Formula & System & Functional & Remark & Result \\
\hline
low-density a-InGaZnO$_{4}$ (ρ = 5.53 g/cm³) & O atom (bonded to 2 In and 1 Ga at 1.85 to 2.11 Å), no defects, quench #7 & HSE06 on r2SCAN geometries & such values missed their lab check; a learned potential made the glass & ¹⁷O QCC (C_Q) 4.08 MHz \\
dried amorphous SiO2, with strained, exposed Si and 1.4 free OH per nm² & reaction SiH3Cl → SiH3* + Cl* (opening one of the surface's Si-O bonds), 1.45 nm² cell & r2SCAN+rVV10 & an unconfirmed saddle; one patch of a glass that a learned potential made; the slab has a lower form & Bader charge of the reacting O atom at the transition state -1.68 e; Bader charge of the reacting Cl atom at the transition state -0.76 e \\